- CsHI2 (space group I4/mcm, #140): GGA-PBEsol bulk modulus K 9 GPa
- CoHf3Sb2Zr3 (space group P-62m, #189): HSE06 hybrid DFT bulk modulus K 132 GPa
- Ir9MnV2 (space group P4/mmm, #123): SevenNet-0 (machine-learned potential) (remark: not the ground state) bulk modulus K 251 GPa
- InPd5Sc4 (space group P4/mmm, #123): r2SCAN meta-GGA bulk modulus K 122 GPa